DFT results

Calculations on an amorphous oxide with a metal composition of In:Ga:Zn = 1:4:1 (quenched sample no. 7, free of defects) with HSE06 ΔSCF on r2SCAN geometries (remark: such values missed their lab check; a learned potential made the glass) yield a mean O 1s − In 3d core-level binding energy difference minus that of crystalline In₂O₃ of 0.27 eV, a change in the mean core-level separation Eb(O 1s) − Eb(Ga 2p) compared with the β-Ga₂O₃ crystal of -0.19 eV and a mean O 1s − Zn 2p core-level binding energy difference minus that of crystalline ZnO of 0.01 eV.
Calculations on GaMe3 adsorbed on bare Nb(110) (coverage 0.81 per nm², intact) with r2SCAN+rVV10 (remark: at best metastable, as a reacted form is lower in r2SCAN+rVV10) yield a shortest bond from adsorbate Ga to surface Nb of 2.75 Å, a shortest bond from adsorbate C to surface Nb of 2.42 Å, a shortest bond from adsorbate H to surface Nb of 2.14 Å, a largest Δr(Ga–C) upon adsorption of 0.181 Å and a largest Δr(C–H) upon adsorption of 0.040 Å.